DFT results

We ran r2SCAN+rVV10 on Ba1 Ca1 Mg1 P2 (Cmc2₁, No. 36) and found that its calculated density is 3.44 g/cc, its energy relative to competing phases is 75 meV per atom and its cohesive energy per atom is 3.88 eV/atom. We ran r²SCAN on Y3Cu6Sn5 (Immm) and found that its calculated density is 7.64 g/cc, its energy relative to competing phases is 20 meV per atom, its cohesive energy per atom is 4.13 eV/atom and its total DOS at the Fermi energy is 0.26 per eV per atom. We ran r²SCAN on Ce2 Ga1 Pt1 (Amm2, No. 38) and found that its calculated density is 9.09 g/cc, its energy relative to competing phases is 45 meV per atom, its cohesive energy per atom is 4.98 eV/atom and its total DOS at the Fermi energy is 1.14 per eV per atom. We ran r²SCAN on In2 N4 Sn1 Zn1 (I-42m, No. 121) and found that its calculated density is 6.71 g/cc, its energy relative to competing phases is 20 meV per atom and its cohesive energy per atom is 3.66 eV/atom. We ran r²SCAN on Ge1 N2 Sc3 (P2₁/m, No. 11) (without spin polarization) and found that its calculated density is 4.32 g/cc, its cohesive energy per atom is 5.78 eV/atom and its total DOS at the Fermi energy is 0.311 per eV per atom. When Ir1 O6 Sr3 (P2₁/c, No. 14) is calculated with r²SCAN, the calculated density is 6.23 g/cc, the energy relative to competing phases is 14 meV per atom and the cohesive energy per atom is 5.25 eV/atom. When P3 Pd2 Sr3 (P-62m, No. 189) is calculated with r²SCAN, the calculated density is 4.84 g/cc, the energy relative to competing phases is 84 meV per atom, the cohesive energy per atom is 4.03 eV/atom and the total DOS at the Fermi energy is 0.56 per eV per atom. We ran r²SCAN on perovskite YVO₃ (Pnma, No. 62) and found that its calculated density is 5.56 g/cc and its cohesive energy per atom is 6.77 eV/atom.